Calculated properties

cubic VRuIrGa (F-43m, #216) was studied in PBEsol, where its calculated E_g equals 0.0 eV.
Within PBEsol, ZrMo2O8 (C2/c) is found to have a calculated E_g of 2.9 eV.
RbPt2S3 (R-3m) was studied in HSE06, where its calculated E_g equals 2.3 eV.
Within HSE06, monoclinic In10N2As5PSb2 (Pm, #6) is found to have a calculated E_g of 0.0 eV.